r2SCAN with semicore states predicts that a Zn atom (bonded to 3 O at 1.84 to 1.96 Å) in amorphous InGaZnO4 of low density (4.75 g/cm³) (defect-free, quenched sample 7) (remark: such values missed their lab check; a learned potential made the glass) has a quadrupole coupling C_Q of ⁶⁷Zn of 54.4 MHz.
DFT-r2SCAN gives positive (interstitial-type) Frank partial with an Si interstitial in elemental silicon [Fd-3m] (Burgers vector 1/3⟨111⟩, line along ⟨110⟩, fault plane (111), core structure: 5/7 ring, with every atom fourfold, one defect per 15.4 Å of line) (remark: this method missed its lab check) a binding energy to the dislocation (positive if they attract, Fermi level at mid-gap, charge 0 at the core and +2 in the bulk) of 2.80 eV and a binding energy to the dislocation (positive if they attract, charge 0) of 2.91 eV.
r2SCAN with HSE06 band edges predicts that a Sn-on-Pb substitution in orthorhombic perovskite lead(II) zirconate [Pbam] (lattice site 4g, 4 bonds to O averaging 2.50 Å) has a zero phonon line (electron capture at charge +2) of 2.27 eV, a relaxation energy (electron capture at charge +2) of 1.50 eV, a mean phonon energy (electron capture at charge +2) of 52 meV, a lower bound on the Huang Rhys factor (electron capture at charge +2) of 28.9, a classical barrier to nonradiative capture (electron capture at charge +2) of 0.10 eV and an emission width at 300 K (electron capture at charge +2) of 0.75 eV.
rev-vdW-DF2//r2SCAN+rVV10 gives the reaction HfI4 → HfI3* + I* at a full inhibitor layer of acetic acid (bound by AcOH → C2H3O2* + ½ H2; 7.4 per nm²), less one molecule per cell, on bare W(110) (1.48 nm² cell) (remark: not checked against measurements; the inhibitors move aside, over an unknown barrier) a transition-state energy (relative to the separated reactants) of 1.20 eV, an activation barrier (from the adsorbed state) of 1.67 eV, a shift of the transition-state energy by the inhibitor (inhibited less uninhibited surface, each at its best site) of 5.90 eV and a reaction energy (from the separated reactants to the adsorbed products) of 1.14 eV.
r2SCAN ΔSCF on r2SCAN+rVV10 geometries predicts that a C atom (in a molecule with no bond to the surface; bonded to H and 2 C; one of 2 alike) of intact adsorbed pyrrole on (101) surface of α-cristobalite SiO2 with a single-silanol density of 4.9 nm⁻² (θ = 0.61 nm⁻²) (remark: not checked against measurements) has a core-level C 1s binding-energy shift (relative to C bonded to H and 2 C in gaseous pyrrole) of 0.00 eV, an initial-state part of the C 1s shift (relative to C bonded to H and 2 C in gaseous pyrrole) of 0.70 eV and a final-state (screening) part of the C 1s shift (relative to C bonded to H and 2 C in gaseous pyrrole) of -0.70 eV.
DFT-r2SCAN gives interstitial O in amorphous In-Ga oxide (In:Ga = 1:1) (at a site where it rests at charge 0 as a peroxide ion, with O bonded to Ga at 1.91 Å, In at 2.34 Å, and O bonded to In at 2.13 Å, In at 2.28 Å, Fermi level at the conduction band minimum, against ½O2) (remark: a learned potential made the glass; not checked against measurements, and a related check on crystals missed; a single hole may be bound too weakly; one site in one model; includes a lasting rearrangement of the glass) a formation energy (charge -1) of -0.30 eV.
ωB97X-D3(BJ) predicts that gaseous W(NtBu)2(NMe2)2⁺ (doublet, cation of: bis(tert-butylimido)bis(dimethylamido)tungsten (BTBMW)) has a shortest W-N distance (center to ligand) of 1.736 Å, a longest W-N distance (center to ligand) of 2.046 Å, a smallest N-W-N angle of 99 degrees and a largest N-W-N angle of 115 degrees.
ωB97M-V/SMD//B3LYP-D4 predicts that Si-Si cleavage by OH⁻(aq) in SiGe modeled as the SiH2(OH)-Si(SiH3)(GeH3)2 cluster (reactants plus 3 explicit H2O, etchant conc. 1 M, direct non-adduct route) (remark: this method missed its lab check) has a Gibbs energy of the reactant complex relative to the separated reactants (25 °C) of -12.2 kJ/mol, a Gibbs energy of the first transition state relative to the separated reactants (Si-O forms, Si-Si breaks and H transfer, 25 °C) of 58.8 kJ/mol, a Gibbs energy of the intermediate relative to the separated reactants (with the bond broken and a new group on the center, 25 °C) of -40.7 kJ/mol, a Gibbs energy of the second transition state relative to the separated reactants (H transfer, 25 °C) of -17.8 kJ/mol and a Gibbs energy of the product complex relative to the separated reactants (25 °C) of -95.0 kJ/mol.
HISS predicts that an O vacancy in amorphous In-Zn oxide (In:Zn = 2:1) (Fermi level at the conduction band minimum, against ½O2) (remark: a learned potential made the glass; not checked against measurements) has a standard deviation over samples of the formation energy at the most stable site (charge +2) of 0.23 eV and a standard deviation over samples of the formation energy at the most stable site (charge 0) of 0.18 eV.
rev-vdW-DF2 gives MoH2* + H* → MoH* + H2* on Mo(111) (remark: this method missed its lab check; the top lies below the separated reactants or products) an activation barrier from the separately adsorbed reactants of 1.03 eV.
transition-state theory on r2SCAN-D4//PBE0-D3(BJ) predicts that the gas-phase reaction Si(NHtBu)(NMe2)3 → Si(NH2)(NMe2)3 + Me2C=CH2 (remark: not checked against measurements) has a log10 of the high-pressure rate constant in s⁻¹ (200 °C) of -18.0, a log10 of the high-pressure rate constant in s⁻¹ (300 °C) of -12.5 and a log10 of the high-pressure rate constant in s⁻¹ (400 °C) of -8.6.
r2SCAN with HSE06 band edges gives a Sn-on-Si substitution in sinoite (disilicon dinitride oxide) (remark: such peaks were too low in GaN) an emission peak if radiative (hole capture at charge -2) of 2.58 eV.
DFT-HSE06 gives an O vacancy near the interface of SiO2 on the (0001) and (000-1) faces of 4H-SiC (4.0 Å inside the amorphous SiO2 layer from interface 1, which it forms with the Si face ((0001)) of 4H-SiC, at a site with 2 bonds to Si) (remark: one site in one model; one charge is only metastable; a nearby site is lower; a lower state of another sort isn't counted; this method missed its lab check) a transition level above valence band of 4H-SiC (+2/+1) of -0.19 eV, a transition level below conduction band of 4H-SiC (+2/+1) of 3.33 eV, a transition level above valence band of amorphous SiO2 (+2/+1) of 2.14 eV, a transition level below conduction band of amorphous SiO2 (+2/+1) of 5.33 eV, a transition level above valence band of 4H-SiC (+2/0) of -0.21 eV and a transition level below conduction band of 4H-SiC (+2/0) of 3.35 eV.
DFT-r2SCAN predicts that a Zn atom (bonded to 4 O; 3.01 Å from the defect) at interstitial H (charge +1; as a hydroxyl; nearest metals Zn at 2.5 Å, Zn at 2.6 Å, Zn at 2.6 Å, Zn at 2.7 Å and Zn at 2.7 Å) in amorphous In-Zn-O with In:Zn = 1:1 (remark: such values missed their lab check; a learned potential made the glass; the structure isn't a minimum in HSE06; includes a lasting rearrangement of the glass) has a quadrupole coupling C_Q of ⁶⁷Zn of 10.8 MHz and a field-gradient asymmetry η of 0.87.
transition-state theory with Eckart tunneling on ωB97M-V//ωB97X-D3(BJ) gives the gas-phase ligand exchange AlH(CH3)2 + SiH2I2 → Al(CH3)2I + SiH3I (remark: not checked against measurements; overstated, as the saddle lies below the reactants) a log10 of the rate constant in cm³ molecule⁻¹ s⁻¹ (100 °C, high-pressure limit) of -15.5, a log10 of the rate constant in cm³ molecule⁻¹ s⁻¹ (200 °C, high-pressure limit) of -15.4, a log10 of the rate constant in cm³ molecule⁻¹ s⁻¹ (300 °C, high-pressure limit) of -15.2 and a log10 of the rate constant in cm³ molecule⁻¹ s⁻¹ (400 °C, high-pressure limit) of -15.1.
DFT-r2SCAN predicts that interstitial O in TiSi [Pnma] (another low site, O next to 4 Ti and 2 Si, 1.91 Å from the nearest ideal Ti site) has a Bader charge of O of -1.34 e and a Bader volume of O of 9.0 Å³.
ωB97X-D3(BJ) predicts that the bimolecular gas-phase exchange Rh(CH2CHCH2)3 + BH3 → RhH(CH2CHCH2)2 + BH2CH2CHCH2 has a transition-state entropy at 298 K and 1 bar (relative to the separated reactants, singlet path, step 1 of 2) of -164.7 J/(mol K) and a zero-point contribution to the transition-state enthalpy (relative to the separated reactants, singlet path, step 1 of 2) of 15.9 kJ/mol.
harmonic transition-state theory on rev-vdW-DF2 gives the reaction Mo(C6H6)(NH3)* → Mo(C6H6)(NH2)* + H* on Mo/N-terminated β-Mo2N(001) (remark: this method missed its lab check on barriers; close to its periodic image, so may depend on the cell's size) a log10 of the forward rate constant in s⁻¹ (200 °C) of 4.4, a log10 of the forward rate constant in s⁻¹ (300 °C) of 5.7 and a log10 of the forward rate constant in s⁻¹ (400 °C) of 6.7.
ωB97X-D3(BJ) gives gaseous As2 (name: diarsenic) a Hirshfeld charge on each As atom of 0.00 e.
r2SCAN ΔSCF predicts that a Hg-on-Zn substitution in B4 zinc monoxide (charge 0, atom: O with 3 Zn at 1.96 Å and 1 Hg at 2.24 Å, 2.2 Å from the defect) (remark: such values missed their lab check) has a core-level O 1s binding-energy shift (relative to the perfect crystal) of -0.28 eV, an initial-state part of the O 1s shift (relative to the perfect crystal) of 0.06 eV and a final-state (screening) part of the O 1s shift (relative to the perfect crystal) of -0.34 eV.
LAK on r2SCAN geometries gives an O atom (bonded to 2 In and 1 Ga; 2.96 Å from the defect) at interstitial H (charge +1; as a hydroxyl; nearest metals Zn at 2.2 Å, In at 2.5 Å, In at 2.6 Å, In at 2.7 Å and In at 2.9 Å) in amorphous In-Ga-Zn oxide (In:Ga:Zn = 10:1:1) (remark: such values missed their lab check; a learned potential made the glass) a quadrupole coupling C_Q of ¹⁷O of 3.74 MHz.
DFT-r2SCAN gives C54 TiSi2 with Al substituted on Ti sites at the (113) twin boundary (solute on the titanium site, offset 2.0 Å from the boundary plane, 0.72 nm² of GB area per solute, lattice constants a < b < c) (remark: not checked against measurements) a segregation energy from a substitutional site in bulk TiSi2 (negative if bound) of -0.61 eV.
DFT (LDA) predicts that polar orthorhombic (Pca21) Hf0.5Zr0.5O2 with La on 12.5% of the cation sites, Si on 6.25% of the cation sites and compensating vacancies on 3.12% of the O sites (stress-free, one quasi-random Hf13Zr13La4Si2O62 cell) (remark: not checked against measurements) has a mean optical permittivity of 5.06.
RPBE ΔSCF on r2SCAN+rVV10 geometries predicts that an Al atom (in C4H10AlO; bonded to O and C, and to 2 Rh of the surface) of reacted AlMe2(OiPr) (split into C4H10AlO (on Rh) and CH3 (on Rh)) on pristine rhodium (111) substrate (θ = 1.01 nm⁻²) (remark: not checked against measurements; other products may be lower) has a core-level Al 2p3/2 binding-energy shift (relative to Al bonded to O and 2 C in gaseous AlMe2(OiPr), after adding the adsorbate-free surface's work function) of -1.97 eV.